DFT results

1. individual Cs atom on a free-standing 1H-WSe$_2$ membrane with a single-atom W vacancy, TS for passing through the sheet: r2SCAN+rVV10 deformation energy of the sheet 2.52 eV
2. W on free-standing pristine 1L 1H-MoS$_2$ under +2% biaxial strain (tensile), TS for passing through the sheet: r2SCAN+rVV10 deformation energy of the sheet 6.87 eV